Calculated properties

Within r2SCAN+rVV10, a surface O atom (bonded to 3 Al, and to Si of the adsorbate; 0.2 Å below the adsorbate-free surface's top heavy atom) beside the adsorbed product of the step SiCl3* → SiCl2* + Cl* (earlier: Si2Cl6 dissociates at its bond to SiCl3; SiCl3 = trichlorosilyl) on clean α-Al<sub>2</sub>O<sub>3</sub>(0001) slab (adsorbate coverage of 0.73 per nm²) (remark: the product may have lower forms) is found to have a distance from O to its nearest bonded Al neighbour of 1.87 Å, a maximum O–Al bond length of 2.07 Å and an O–Si(ads) bond length of 1.74 Å.